First-principles data

Pb3SnS4 [Amm2], As substituting for S (next to 3 Pb and 2 Sn), 1 in 12
functional: LDA
remark: doubtful
net spin magnetic moment per cell: 0.003 μ_B
maximum atom-resolved spin moment: 0.000 μ_B

MoIr5Al4 [P4/mmm], (101) surface, 5.7 Å film
functional: PET-MAD-S 1.6 (machine-learned potential)
specific surface energy: 2.91 J m-2

MnAl12 [Im-3], Li substituting for Mn, 1 in 4
functional: r²SCAN
energy of substitution: 1.72 eV

In2PtY6 [P-62m], neutral platinum self-interstitial (Pt_i), 27-atom supercell, elemental reference states
functional: LDA
remark: doubtful: it includes the strain energy of another functional's geometry
formation enthalpy: -1.74 eV

NiNb4 [Fmmm]
functional: r²SCAN
lattice parameter a: 3.412 angstrom
unit cell dimension b: 4.319 angstrom
c-axis length: 22.28 angstrom
crystal density: 8.706 g/cm^3
avg. NN distance r_NN: 2.651 angstrom
separation of the closest pair of atoms: 2.584 angstrom

CaSn2Se3 [C2/m], (010) surface, 19.0 Å film
functional: HISS
calculated electronic band gap: 0.82 eV

chalcopyrite cadmium germanium arsenide, zinc dopant on a cadmium site (Zn_Cd), substitution level 1/10
functional: r²SCAN
energy of substitution: -0.18 eV

Ni4Pd, (100)-oriented slab, around 7 Å thick, {211} surface in the parent cubic setting, substitutional Fe on the outermost Ni sites
functional: N12
density of states N(E) averaged over approximately E_F ± 0.2 eV: 1.317 states/eV per atom
spin polarisation near the Fermi level: -74.74 %
maximum atom-resolved spin moment: 2.824 μ_B